DFT results

Calculations on Mg₂HgS₃ in Fdd2 with r2SCAN yield a lattice contribution to the thermal conductivity at 300 K, maximized over direction (Boltzmann equation, r2SCAN functional) of 1.73 W m⁻¹ K⁻¹.
With r²SCAN+rVV10, we obtain for Sc₄Sb₃Te in Cmmm a bulk modulus B of 72 GPa.
With r²SCAN, for the best-conducting or the mean polarisation, we obtain for CaHfZrN₃ in P3m1 an energy of the first plasmon for the polarisation of highest conductivity or averaged over polarisations of 1.82 eV.
Calculations on the MgPt₂Be₂ (101) surface in P4₂/mnm with PBEsol yield a surface formation energy of 1.79 J m-2.
With r2SCAN, we obtain for BaSrScTaO6 in I-4 a formation energy of -3.49 eV atom⁻¹.
With r2SCAN, we obtain for Zr₅BrCl₃ in P3m1 a magnetization M of 0.00 μB/atom.
Calculations on the Ba₈In₈O₁₉ (11-1) surface in Cm with r2SCAN yield a surface formation energy of 0.98 J m-2.
With r2SCAN, we obtain for Re₃CoOs in Pmma a mass per unit volume of 19.58 g cm⁻³, an energy of cohesion of 7.12 eV atom⁻¹ and a density of states at the Fermi level of 0.647 per eV per atom.
Calculations on ordered Hg₀.₅Zn₀.₅S in R3m with r2SCAN yield a lattice contribution to the thermal conductivity at 300 K, maximized over direction (Boltzmann equation, r2SCAN functional) of 2.00 W m⁻¹ K⁻¹.
Calculations on LaYZnGaGeAsO₂ in R3m with r2SCAN yield a calculated minimum direct band gap of 0.59 eV.
With r²SCAN+U, with HSE06's ε∞, we obtain for SrBiFeTiO6 in R3 a static k value of 40.4.
With r2SCAN, we obtain for LiMg₅B₁₂ in P6/mmm a cell volume per atom of 9.4 Å³/atom.
Calculations on RhGe₂ in C2/m with r2SCAN yield a cell volume per atom of 16.2 Å³/atom.
With HSE06, we obtain for Y₂TeS₂ in P-3m1 a calculated VBM–CBM gap of 2.43 eV.
Calculations on the (112) surface of Na8Li(CN2)3(N3)3 in P4/mmm with r2SCAN yield a surface formation energy of 0.73 J m-2.
Calculations on CrWO₄ in C2/m (temperature: 300) with Boltzmann equation in the hybrid HSE06 (remark: without scattering by spins) yield an average κ_L at 300 K (HSE06, BTE) of 39.31 W m⁻¹ K⁻¹, a phonon thermal conductivity κ_ph in the direction where it is lowest, from the Boltzmann equation with HSE06 at 300 K of 26.74 W m⁻¹ K⁻¹ and a ratio of κ_L along the most conductive direction to that along the least conductive at 300 K (Boltzmann transport, HSE06) of 2.16.
With r²SCAN+rVV10, we obtain for the ScAgCd (110) surface in I4mm a surface formation energy of 1.07 J m-2.
With r2SCAN, we obtain for PoO2 in P63/mmc a magnetization M of 0.00 μB/atom.
Calculations on Hf₃TaN₂ in P-3m1 with r2SCAN yield a calculated VBM–CBM gap of 0.00 eV.
With r2SCAN, we obtain for larnite (calcium orthosilicate) a mass per unit volume of 3.33 g cm⁻³, a ΔE vs. competing phases of 14 meV per atom and an energy of cohesion of 6.20 eV atom⁻¹. Measurements on Ca2SiO4 (P21/c) find a density of 3.28 g/cm³ (monoclinic (belite)).
With Boltzmann equation in PET-MAD, on a structure that the potential relaxed and DFT didn't, we obtain for CuPd₃O₄ in Cmmm (temperature: 300) an off-diagonal share of the lattice thermal conductivity at 300 K in an MLIP-based BTE calculation of 0.36 %, a four-phonon scattering fraction for heat-carrying phonons at 300 K (BTE, MLIP) of 8.3 %, a MLIP-BTE mean free path Λ_50 at 50% thermal conductivity accumulation at 300 K of 104.4 nm, a κ_L along a at 300 K (MLIP, BTE) of 36.60 W m⁻¹ K⁻¹, a BTE-calculated LTC along the b axis at 300 K using a machine-learning force field (MLFF) of 53.70 W m⁻¹ K⁻¹ and a c-axis κ_lat at 300 K from Boltzmann transport with a machine-learned force field of 45.22 W m⁻¹ K⁻¹.
Calculations on LaCuZnP₂ in P2/m with r2SCAN yield a formation energy of -0.92 eV atom⁻¹.
With HSE06, we obtain for Ti₂TeO₆ in Pbcn a calculated VBM–CBM gap of 3.54 eV.
Calculations on Na₈CdPdSc₄O₁₂ in P-1 with r²SCAN+rVV10 yield a magnetization M of 0.00 μB/atom.
With r²SCAN+U, we obtain for Li₂CrO₃ in C2/m a bulk modulus B of 123 GPa.
Calculations on Tl₃FeS₄ in C2 (carriers: holes) with HSE06 (remark: without spin-orbit coupling) yield a smallest eigenvalue of the HSE06 hole effective mass tensor of 0.70 mₑ, a maximum effective mass of holes over all directions with the HSE06 hybrid functional of 4.43 mₑ, an assured hole density-of-states effective mass (HSE06) of 1.91 mₑ, a N_v*K* for holes (HSE06) of 2.7, an assured HSE06 complexity factor for holes of 2.7 and a minimum vertical separation between the two highest valence bands near the VBM (HSE06) of 0.31 eV.
Calculations on Cr₃BeSiB₄ in Imm2 with PBEsol yield a magnetization M of 0.00 μB/atom.
With r2SCAN, we obtain for TaBe₃ in R-3m a formation energy of -0.26 eV atom⁻¹.
Calculations on copper monoxide in P2/m with r²SCAN+U yield a mass per unit volume of 6.15 g cm⁻³ and a ΔE vs. competing phases of -148 meV per atom. Experimentally, CuO (tenorite, C2/c) has a density of 6.508 g/cm³ (299 K).
With r²SCAN+rVV10, we obtain for Th₂ZrS₆ in P-62m a magnetization M of 0.00 μB/atom.
Calculations on the ordered Zr₀.₅Ti₀.₅N (10-14) surface in R-3m with PBEsol yield a surface formation energy of 1.53 J m-2.
Calculations on Cs2AuPO4 in C2/m with r2SCAN yield a shear modulus G of 8 GPa and an elastic modulus of 21 GPa.